Crystal & Space group & Case & Theory & Remark & Result \\
\hline
kotoite (B$_{2}$Mg$_{3}$O$_{6}$) & - & electrons & HSE06 + SOC & - & thermopower S with 1e+18 carriers/cm³ at 600 K -482 uV/K; thermopower S with 1e+19 carriers/cm³ at 600 K -287 uV/K; thermopower S with 1e+20 carriers/cm³ at 600 K -115 uV/K \\
Ag$_{2}$S$_{2}$SeSn & Cmc2$_{1}$, #36 & holes & HSE06 + SOC & - & thermopower S with 1e+18 carriers/cm³ at 600 K 685 uV/K; thermopower S with 1e+19 carriers/cm³ at 600 K 487 uV/K; thermopower S with 1e+20 carriers/cm³ at 600 K 293 uV/K; thermopower S with 1e+21 carriers/cm³ at 600 K 124 uV/K \\
F$_{3}$HgK & Pm$\bar{3}$m, #221 & electrons & r2SCAN + SOC & The undoped crystal's own electrons and holes change the coefficient by 10 μV/K or more up to 10¹⁸ per cm³ at 900 K, and the second set's often at heavier doping and lower temperature too. Those values hang on the gap, and on giving electrons and holes the same relaxation time. r2SCAN usually makes a gap too narrow. HSE06 gives these bands a gap of 2.16 eV & thermopower S with 1e+18 carriers/cm³ at 600 K -460 uV/K; thermopower S with 1e+19 carriers/cm³ at 600 K -266 uV/K; thermopower S with 1e+20 carriers/cm³ at 600 K -100 uV/K \\
InLiO$_{4}$Si olivine & - & holes & r2SCAN + SOC & - & thermopower S with 1e+18 carriers/cm³ at 600 K 809 uV/K; thermopower S with 1e+19 carriers/cm³ at 600 K 611 uV/K; thermopower S with 1e+20 carriers/cm³ at 600 K 412 uV/K; thermopower S with 1e+21 carriers/cm³ at 600 K 216 uV/K \\